Within PBE, M-YTaO4 is found to have a min. NN distance for Ta of 1.878 angstrom.

Within PBE, wurtzite BeO [#186] (+1% biaxial strain in the (0001) plane, other dimensions held) is found to have a total energy per atom referenced to zero strain of 4.228 meV atom⁻¹ and a direction-averaged in-plane stress σip (positive for tension) of 6.692 GPa.

Within SevenNet-0 (machine-learned potential), CoAuAl [P3m1] is found to have a Voigt–Reuss–Hill shear modulus of 41.43 GPa, a Young's modulus (Voigt–Reuss–Hill average) of 114.5 GPa, an elastic constant C11 of 230.3 GPa, an elastic constant C12 of 158.4 GPa, an elastic constant C13 of 106.9 GPa and an elastic constant C33 of 247.2 GPa.

Ag3CdNiSe4 [#215] (spins alternating (001) planes) was studied in PBE, where its density of states within about 0.4 eV of the Fermi energy equals 0.745 states/eV per atom and its maximum local spin moment equals 0.601 Bohr magnetons.